| formula | space group | case | method | remark | surface energy [J/m2] |
|---|---|---|---|---|---|
| (110)-oriented BaSnBi2 surface | Cmcm | 9.0 Å film | vdW-DF3-opt2 | doubtful: it includes the strain energy of another functional's geometry | 0.60 |
| (110)-oriented MnFe2CoNi2 surface | P4/mmm | 3.4 Å film | r2SCAN | doubtful: it includes the strain energy of another functional's geometry | 2.04 |